[PBEsol+SOC] monoclinic InAlSb2 (space group #8), +1% biaxial strain in the (100) plane, other dimensions held: calculated band-gap energy = 0.0 eV
[PBE+D3(BJ)] wurtzite ZnO (space group P63mc): calculated band-gap energy = 0.7 eV; vs experiment: band gap 3.2 eV (wurtzite)